DFT results

Calculations on Mn on Ga's site next to Si on Ga's site in wurtzite GaN (space group P63mc) (charge 0, Cs symmetry, local vibrational mode: the 7th highest of 8, in a phonon gap) with r²SCAN yield a share of the mode's kinetic energy (on the defect's Si) of 0.42, a share of the mode's kinetic energy (on an N 1.78 Å from the defect's Si, the higher in share of 2 such) of 0.10, a share of the mode's kinetic energy (on an N 1.78 Å from the defect's Si, the lower in share of 2 such) of 0.10, a share of the mode's kinetic energy (on an N 1.79 Å from the defect's Si) of 0.07, a share of the mode's kinetic energy (on an N 1.74 Å from the defect's Si) of 0.03 and an angle of the motion from the c axis (for the defect's Si) of 86 degrees. Calculations on a C-on-P substitution adjacent to a P-on-In antisite in cubic indium phosphide (space group F4̄3m, #216) (charge -1, C3v symmetry, local vibrational mode: the 2nd highest of 6, 2-fold degenerate) with r²SCAN yield a share of the mode's kinetic energy (on the defect's C) of 0.84 and a share of the mode's kinetic energy (on the defect's P) of 0.08.